| Compound | Symmetry | Case | Functional | Remark | Result | measured |
|---|---|---|---|---|---|---|
| monoclinic Ba₂O₈P₂Pd | C2/m | - | r²SCAN | - | one-dimensional r.m.s. amplitude of vibration of barium atoms at 298 K 0.092 Å; one-dimensional r.m.s. amplitude of vibration of palladium atoms at 298 K 0.080 Å; one-dimensional r.m.s. amplitude of vibration of phosphorus atoms at 298 K 0.081 Å; one-dimensional r.m.s. amplitude of vibration of oxygen atoms at 298 K 0.105 Å | - |
| trigonal O₁₅Sr₅Ta₄ | P-3m1 | - | r²SCAN | - | hull distance 14 meV/atom; cohesive energy of the solid 6.79 eV/atom; ρ_calc 7.27 g/cc; formation energy with SOC -3.312 eV/atom | - |
| B2 ruthenium monosilicide | - | - | r²SCAN | - | ħω_ph at 50% of cumulative ρ(77 K) 13 meV | - |
| BiMg2AlO6 | R3 | electrons | r²SCAN + SOC | - | maximum power factor divided by relaxation time at 300 K 2.6 ×10¹⁰ W/(m K² s); maximum power factor divided by relaxation time at 600 K 6.9 ×10¹⁰ W/(m K² s); maximum power factor divided by relaxation time at 900 K 12 ×10¹⁰ W/(m K² s) | - |
| orthorhombic boron nitride | Fmm2 | - | r²SCAN+rVV10 | has imaginary modes | largest imaginary phonon frequency -43 cm-1; upper limit of the phonon spectrum 1622 cm-1; ωLO,max at Γ 1622 cm-1 | BN (cubic, zinc blende, F-43m): zone-centre LO phonon = 1305 cm⁻¹ (298 K, Raman scattering) |
| tetragonal BeS₅Zn₄ | I-4m2 | - | r²SCAN | - | upper limit of the phonon spectrum 581 cm-1; ωLO,max at Γ 581 cm-1; phonon band centre 246 cm-1; first-moment Debye temperature 471 K; widest gap in the phonon density of states 15 cm-1; zero-point vibrational energy 45.7 meV/atom | - |
| Sn3O4 | P21/c | at 600 K | r²SCAN+rVV10 | - | median free path of the heat carriers 38 nm; κ-weighted median phonon speed 2.2 km/s; median relaxation time of heat-carrying phonons 14 ps | - |
| KV5Se8 | Cm | at 300 K | r²SCAN | - | median heat-carrier speed in the least thermally conductive direction 1.5 km/s; median relaxation time τ of the heat carriers in the most thermally resistive direction 13 ps | - |
| triclinic ordered Hf₀.₈₇₅Zr₀.₁₂₅O₂ | P-1 | - | r²SCAN | - | max. polar LO freq. 804 cm-1 | - |
| orthorhombic H₃KRb₂ | Immm | - | r²SCAN+rVV10 | - | one-dimensional r.m.s. amplitude of vibration of rubidium atoms at 0 K 0.058 Å; one-dimensional r.m.s. amplitude of vibration of potassium atoms at 0 K 0.070 Å; one-dimensional r.m.s. amplitude of vibration of hydrogen atoms at 0 K 0.173 Å | - |
| monoclinic B₄O₈U | C2/c | - | HSE06 | - | high-frequency dielectric constant 3.64; refractive index 1.91; birefringence magnitude 0.071; normal-incidence reflectivity from ε∞ 0.097; clamped-ion polarisability 12.4 Å³ per formula unit | - |
| orthorhombic Ag₂Sr | Imma | - | r²SCAN | - | superconducting transition temperature for μ* = 0.10 0.00 K; superconducting transition temperature for μ* = 0.16 0.00 K | - |
| orthorhombic B₆CLi | Amm2 | 600 K | r²SCAN | - | median free path of the heat carriers 66 nm; κ-weighted median phonon speed 8.5 km/s; median relaxation time of heat-carrying phonons 7.3 ps | - |
| BaSiO3 | P212121 | - | r²SCAN | - | orientation-averaged linear CTE (100 K) 8.0 ppm/°C; orientation-averaged linear CTE (200 K) 10.7 ppm/°C; orientation-averaged linear CTE (300 K) 11.7 ppm/°C; orientation-averaged linear CTE (400 K) 12.3 ppm/°C; orientation-averaged linear CTE (500 K) 12.6 ppm/°C; orientation-averaged linear CTE (700 K) 13.0 ppm/°C | - |
| rock-salt scandium(III) nitride | Fm-3m | - | r²SCAN | - | specific isochoric heat capacity cv at T = 298 K 0.635 J g⁻¹ K⁻¹ | - |
| Li3Nb4O12 | P1 | - | r²SCAN and HSE06 | - | frequency ω of the strongest infrared-active mode 552 cm-1; IR intensity of the most intense mode 4809 km/mol; total IR intensity 31619 km/mol; max. polar LO freq. 918 cm-1 | - |
| hexagonal ordered GaTe₀.₂₅Se₀.₇₅ | P6₃mc | 300 K | r²SCAN+rVV10 | - | median free path of the heat carriers 110 nm; κ-weighted median phonon speed 2.0 km/s; median relaxation time of heat-carrying phonons 40 ps | - |
| cubic FeSiW | F-43m | 300 K | r²SCAN | - | cutoff frequency for 50% of the phonon heat transport 81 cm-1; cutoff frequency for 90% of the phonon heat transport 172 cm-1 | - |
| tetragonal DyRu₂Si₂ | I4/mmm | - | r²SCAN | - | temperature coefficient of resistivity at 300 K 0.38 % per K; electrical resistivity at 77 K 2.2 μΩ cm; resistivity of a 8 nm nanowire along the most favorable of the three axes at 300 K 22 μΩ cm; current-weighted carrier mean free path ℓ (300 K) 9.1 nm; Drude scattering time τ at 300 K 14 fs; electronic heat conductivity λe at 300 K by the Wiedemann–Franz–Lorenz law 48 W/mK | - |
| 3C-SiC | F-43m | Si 2p core level, reference: silicon, in space group 227 | r²SCAN | - | electron binding energy with the valence band edge Ev taken as zero 99.09 eV; core-level shift 0.30 eV; core-level binding energy shift due to initial-state effects -0.54 eV; final-state relaxation component of ΔBE 0.84 eV | - |
| zinc-blende ZnO | - | - | r²SCAN | - | one-dimensional r.m.s. amplitude of vibration of zinc atoms at 0 K 0.043 Å; one-dimensional r.m.s. amplitude of vibration of oxygen atoms at 0 K 0.054 Å | - |
| BaIr4S8 | C2/m | electrons | HSE06 + SOC | - | maximum power factor divided by relaxation time at 300 K 6.6 ×10¹⁰ W/(m K² s); maximum power factor divided by relaxation time at 600 K 11 ×10¹⁰ W/(m K² s); maximum power factor divided by relaxation time at 900 K 11 ×10¹⁰ W/(m K² s) | - |
| beta-BBO (barium metaborate) | - | - | r²SCAN | - | barium phonon band centre 99 cm-1; boron phonon band centre 904 cm-1; oxygen phonon band centre 504 cm-1 | - |
| tetragonal Ca₂Pt₃Si₄Zn | P-4m2 | - | PBEsol + SOC | - | electron-phonon coupling strength 0.53; percentage of the electron-phonon coupling constant λ from the three lowest branches 32 %; superconducting critical temperature Tc 1.2 K; anisotropic Tc 1.2 K; Tc (McMillan) 1.5 K; critical temperature Tc estimated with the Allen–Dynes equation 1.5 K | - |